Task: estimate the PBEsol result for LaPt₄Pd (F4̄3m, cubic).
Answer: lowest optical phonon at the zone centre (negative if imaginary) 52.58 cm⁻¹, electron-phonon coupling constant λ 0.298 and electrons' mean free path at 300 K 6.912 nm